Computed values

| compound | space group | system | functional | remark | result |
|---|---|---|---|---|---|
| Ga5As4Sb(100) | No. 44 | 8.2 Å film | DFT-PBE | - | theoretical lowest direct band-gap energy E_dir 0.948 eV |
| rock-salt indium nitride(001) | No. 225 | 18.6 Å film | DFT-PBEsol | - | ⟨dNN⟩ 2.315 Å; separation of the film's two opposite outermost atomic planes 16.26 Å; closest atom–atom distance 2.302 Å |
| GaAlO3 | No. 155 | Sn_Al, 1 in 8 | DFT-PBE | - | unit-cell edge length a 5.010 Å; unit cell dimension c 13.53 Å; average distance from the dopant site to its 6 nearest neighbors 2.159 Å; ΔV_atom/V_atom 4.047 % |
| Fe2Ni(0001) | No. 164 | 12.3 Å film | DFT-PBE | - | ⟨dNN⟩ 2.407 Å; separation of the film's two opposite outermost atomic planes 11.26 Å; closest atom–atom distance 2.314 Å |
| MoReS2Te2 | No. 44 | Bi_Te (next to 1 Mo and 2 Re), 1 in 8 | DFT-r2SCAN | - | unit-cell edge length a 7.138 Å; unit-cell edge length b 7.337 Å; unit cell dimension c 10.29 Å; average distance from the dopant site to its 3 nearest neighbors 2.932 Å; ΔV_atom/V_atom 1.096 % |
| CdZnTe2 | P3m1 | - | HSE06@PBE | - | theoretical band gap 1.46 eV |
| CuAgAl2S4 | No. 82 | - | DFT-PBE | - | theoretical band gap 1.59 eV |
| EuGe2-type calcium disilicide(11-20) | - | 9.7 Å film | DFT-PBEsol | doubtful: it includes the strain energy of another functional's geometry | γ_surf 0.95 J/m² |